InAl2BN4 (P-42m), +3% biaxial strain in the (001) plane / PBEsol+D3(BJ) / energy relative to the unstrained cell 16.87 meV/atom / mean in-plane stress, positive in tension 8.491 GPa
half-Heusler ScPtSb (F-43m, #216), -3% biaxial strain in the (110) plane / r2SCAN / energy relative to the unstrained cell 30.23 meV/atom / mean in-plane stress, positive in tension -7.927 GPa